{"compound": "V_O with SH added, near the amorphous HfO2/amorphous In2O3 interface", "system": "0.6 Å into the a-In2O3 from interface 1", "method": "HISS", "remark": "one site in one model; a metastable level in HSE06; the glass itself may hold the carrier; the passivant doesn't stay bonded at the defect; includes a wider rearrangement of the stack; its depth differs with its charge; the same calculation in HSE06 missed its lab check", "(+5/+4) charge transition level above the VBM of amorphous In2O3 [eV]": 2.78, "(+4/+3) charge transition level above the VBM of amorphous In2O3 [eV]": 0.91}